With DFT-PBEsol, we obtain for VYB4 [Pmmm, #47] a density of states within about 0.2 eV of the Fermi energy of 0.242 states/eV per atom. With PET-MAD-S 1.6 (machine-learned potential), we obtain for TiGeC2 [P6_3mc, #186] an E_f of 0.06 eV atom⁻¹. With DFT (LDA), we obtain for Al2ScGaO6 [Pmma, #51] (Pmma chemical order, 33% hetero-pairs) (remark: doubtful: it includes the strain energy of another functional's geometry) an E_f of -3.10 eV atom⁻¹. Calculations on ordered Sc0.25Al0.75N [Pm, #6] with DFT (LDA) yield a calculated direct gap Eg,dir of 3.656 eV. With PET-MAD-S 1.6 (machine-learned potential), we obtain for BeCa3F8 [Cmmm, #65] (remark: without LO-TO splitting) an ω_max(Γ) of 456 1/cm. With DFT-PBEsol, we obtain for Al2CoTa [P4/mmm, #123] (remark: doubtful) a magnetic moment per atom of 0.07 μB per atom. With DFT-PBE, we obtain for PtTiSi [Pnma, #62] ((001) in-plane biaxial strain of +0.8%) an average volume per atom of 15.1 Å³ per atom. With DFT-PBE, we obtain for LaYCo4Au4As4 [Pm] a magnetic moment per atom of 0.10 μB per atom.